Calculated properties

According to DFT (LDA), rock salt AlN with Ca on 33.3% of the cation sites and V on 16.7% of the cation sites (stress-free, one quasi-random Al24Ca16V8N48 cell) (remark: the same calculation in r2SCAN+rVV10 missed its lab check) has a ΔE vs. wurtzite (B4) of 34.9 meV per formula unit. At the hybrid DFT (HSE06) level, interstitial Hf in monoclinic HfO2 [P21/c] (in its lowest form at each charge) (remark: a doubtful state; not checked against measurements) shows a relaxation volume of the defect with charge +4, electron chemical potential at the VBM of 21.2 Å³, a relaxation volume in charge state +4 with the Fermi level at the conduction band minimum of 21.4 Å³, a rate of change of the formation energy with equibiaxial tensile strain in (001), charge +4, Fermi level at the top of the valence band of -207 meV/% and a ∂E_form/∂ε for [100] uniaxial loading with free lateral relaxation, tensile strain positive, charge +4, Fermi energy at the VBM of -19 meV/%. At the PW6B95-D3(BJ)//ωB97X-D3(BJ) level, the reactant complex of the gas-phase reaction Si(CH3)3(N(CH3)2) + HOSiH2OSiH2OH → Si(CH3)3(OSiH2OSiH2OH) + HN(CH3)2 (singlet; path: proton relay through the neighboring OH; second reactant: a molecular model of a pair of neighbouring silanols; surface modeled: silica) (remark: not checked against measurements) shows a 298 K enthalpy referenced to the isolated reactants of -45.7 kJ/mol. At the ωB97M-V//PBE0-D3(BJ) level, the gas-phase reaction TiCp2Me2 → TiCp2Me + Me shows a BDE_298 of 165.9 kJ/mol, a Gibbs free energy of reaction at 298 K and 1 bar of 112 kJ/mol, a Gibbs free energy of reaction at 500 K and 1 bar of 76 kJ/mol and a Gibbs free energy of reaction at 700 K and 1 bar of 42 kJ/mol. According to HSE06 on r2SCAN geometries, a Ga atom (bonded to 5 O; 3.43 Å from the defect) at an O vacancy (charge 0; the missing O was bonded to 1 In and 2 Ga; nearest metals Ga at 1.4 Å, Ga at 2.0 Å, In at 2.1 Å, Ga at 3.4 Å and Ga at 3.4 Å) in amorphous indium gallium oxide with an atomic In:Ga ratio of 1:2 (remark: such values missed their lab check; a learned potential made the glass) has a gallium-71 quadrupolar coupling C_Q of -24.1 MHz. According to optB88-vdW//rev-vdW-DF2, the W(110) surface reaction step Al(CH3)3(s) + WCl6(s) → Al(CH3)3Cl(s) + WCl5(s), with (s) denoting an adsorbed surface species (remark: this method puts whole depositions too far uphill; a bond is so stretched that an adsorbate may be little more than its pieces) has an energy change of the surface reaction, each species adsorbed on its own of -3.80 eV. According to transition-state theory on rev-vdW-DF2//r2SCAN+rVV10, the reaction N-H* + Ru(EtCp)2 → N-Ru(EtCp)* + EtCpH (Ru(EtCp)2 = bis(ethylcyclopentadienyl)ruthenium) at a full inhibitor layer of CF3COOH (bound by CF3COOH + NH2* → C2O2F3* + NH3; 3.4 per nm²), less one molecule per cell, on amorphous Si3N4 with 4.3 NH2 and 4.3 NH per nm² (1.16 nm² cell, gas at 10 Pa) (remark: not checked against measurements; its edge-sharing tetrahedra may be unusually reactive; one patch of a glass that a learned potential made; the slab has a lower form; with estimated vibrations) has a log10 of the net rate per site in s⁻¹ at 150 °C, ignoring competing reactions of -27.2, a log10 of the net rate per site in s⁻¹ at 250 °C, ignoring competing reactions of -22.3 and a log10 of the net rate per site in s⁻¹ at 350 °C, ignoring competing reactions of -18.9. According to DFT-PBEsol, monoclinic (P21/c) Hf0.5Zr0.5O2 with Sr on 3.12% of the cation sites and compensating vacancies on 1.56% of the O sites (stress-free, one quasi-random Zr16Hf15SrO63 cell) has a one third of the trace of the static dielectric tensor at fixed strain of 19.6, a lowest eigenvalue of the clamped static dielectric tensor of 16.2, a second-largest principal static permittivity at constant strain of 20.5 and a maximum principal value of the clamped static dielectric tensor (constant strain) of 22.0. According to DD-PBE0, interstitial fluorine in amorphous indium gallium oxide (In:Ga = 1:1) (at a site where it rests at charge -1 as a fluoride ion, with F bonded to In at 2.17 Å, In at 2.18 Å, In at 2.24 Å, Fermi level at the conduction band minimum, against ½F2) (remark: a learned potential made the glass; not checked against measurements; one site in one model) has an energy of formation for charge state -1 of -3.40 eV. At the harmonic transition-state theory on r2SCAN+rVV10//rev-vdW-DF2 level, I abstraction from SiI3N(C(CH3)(NCH(CH3)2))(CH(CH3)2)* by the Ni-terminated δ-Ni2Si(100) surface (axes b < a < c) to form SiI2N(C(CH3)(NCH(CH3)2))(CH(CH3)2)* + I* (remark: the same calculation in rev-vdW-DF2 missed its lab check on barriers; a lower, chelated state may have been missed; further bonds break past the saddle) shows a log10 of the forward rate constant in s⁻¹ at 200 °C of 11.2, a log10 of the forward rate constant in s⁻¹ at 300 °C of 11.4 and a log10 of the forward rate constant in s⁻¹ at 400 °C of 11.6. At the transition-state theory on rev-vdW-DF2//r2SCAN+rVV10 level, the reaction Hf(NEtMe)4 → C12H31HfN4* + H* (by C-H scission; Hf(NEtMe)4 = tetrakis(ethylmethylamido)hafnium) at a full inhibitor layer of acetylacetone (enol) (bound by Hacac → C5H7O2* + ½ H2; 2.5 per nm²), less one molecule per cell, on bare ruthenium(0001) (1.57 nm² cell, gas at 10 Pa) (remark: not checked against measurements; a product has no bond to the surface, and might desorb; assumes that the H is carried off; with estimated vibrations) shows a log10 of the net rate per site in s⁻¹ at 150 °C, ignoring competing reactions of -1.1, a log10 of the net rate per site in s⁻¹ at 250 °C, ignoring competing reactions of -2.3 and a log10 of the net rate per site in s⁻¹ at 350 °C, ignoring competing reactions of -3.0. According to DFT (r2SCAN), the N_Se–H_i pair in 2H-WSe2 (2H polytype, at the measured lattice, charge 0, C3v symmetry, local vibrational mode: the highest of 5, mainly a stretch of N-H) has a vibrational frequency in the harmonic approximation of 3460 cm-1, an ω_harm (defect H → D) of 2532 cm-1 and a harmonic vibrational frequency with the defect's ¹⁴N replaced by ¹⁵N of 3452 cm-1. At the HISS level, an O vacancy near the interface of amorphous Al2O3 on amorphous InGa3Zn2O8 (5.2 Å into the amorphous Al2O3 from interface 1, at a site bonded to 4 Al, Fermi level at the VBM of amorphous InGa3Zn2O8, against O2 molecules) (remark: one site in one model; a lower structure may be missing; not checked against measurements) shows a formation energy for a defect charge of +2 of -1.71 eV. According to HSE06-D3(BJ)//r2SCAN+rVV10, the reaction O-[C3H9Si]* + Ru(EtCp)2 → O-Ru(EtCp)* + [C3H9Si]EtCp (Ru(EtCp)2 = bis(ethylcyclopentadienyl)ruthenium) at a full inhibitor layer of (dimethylamino)trimethylsilane (bound by SiMe3(NMe2) + H* → SiC3H9* + C2H7N; 3.4 per nm²), less one molecule per cell, on Si(100)-(2×1) surface with one OH and one H per dimer and all OH groups aligned on one side of the row (1.18 nm² cell) (remark: not checked against measurements; from a constrained structure, not a true saddle) has an E_TS relative to the separated reactants of 4.17 eV and an activation barrier from the adsorbed state of 5.17 eV. According to hybrid DFT (HSE06), the Al_Ga–F_i pair in InGaZnO4 [P2/m] (Ga and Zn ordered in rows, charge +2, spin 3/2, about C1 symmetry, nucleus: Ga with 5 O at 1.89 to 2.10 Å, 4.38 Å from the atom with the most spin) has a ⁶⁹Ga quadrupole coupling constant of 12.9 MHz, an electric field gradient asymmetry parameter of 0.11, a Voronoi spin population of the atom of -0.013 electrons, a PAW-sphere s spin population of the atom of -0.006 electrons and a p-projected spin magnetization within the atom's PAW sphere of -0.010 electrons. At the transition-state theory on PBEsol level, a single Rh adatom at a B step (with a triangular microfacet), with Co in every second site of its edge, of Rh(111) (remark: the same calculation in r2SCAN+rVV10 missed its lab check on barriers; the added element's arrangement is assumed; the prefactor is assumed, and may be tenfold off; only a scale, as the barrier is under 3 kT) shows an interlayer mass-transport rate per path, exchange mechanism, downward, at 400 °C of 1.2e+11 s⁻¹.